Calculated properties

InGaZnO₄ in the amorphous state, O vacancy holding one H (charge 0; as H on metal; the missing O was bonded to 1 In, 1 Ga and 2 Zn; nearest metals Ga at 2.0 Å, Zn at 2.2 Å, In at 2.3 Å, Zn at 2.4 Å and In at 3.5 Å) by HSE06 on r2SCAN geometries (remark: not checked against measurements; a learned potential made the glass; it may ionize in a larger cell; this form is never the stable one in HSE06) → square root of the second central moment of the full EPR spectrum due to In, Ga and H hyperfine interactions 138.8 mT, RMS field spread σ_B of the whole In, Ga and H EPR hyperfine pattern about its center of gravity (largest single-nucleus contribution excluded) 21.5 mT, spin participation number divided by the number of atoms in the cell (N ≈ 170) 0.023
amorphous InGaO_x (In/Ga = 2/1), O vacancy holding one H (charge 0; as H on metal; the missing O was bonded to 2 In and 2 Ga; nearest metals In at 1.8 Å, Ga at 2.1 Å, In at 2.5 Å, Ga at 2.9 Å and In at 3.0 Å) by HSE06 on r2SCAN geometries (remark: not checked against measurements; a learned potential made the glass; it may ionize in a larger cell; this form is never the stable one in HSE06) → square root of the second central moment of the full EPR spectrum due to In, Ga and H hyperfine interactions 360.1 mT, RMS field spread σ_B of the whole In, Ga and H EPR hyperfine pattern about its center of gravity (largest single-nucleus contribution excluded) 117.5 mT, spin participation number divided by the number of atoms in the cell (N ≈ 180) 0.044